First-principles data

Within r²SCAN+rVV10, CoLa3Te (space group #176) is found to have a product of resistivity and electron mean free path along the least favourable axis of 53.1 ×10⁻¹⁶ Ω m² and a spin polarization of the current of 22 %.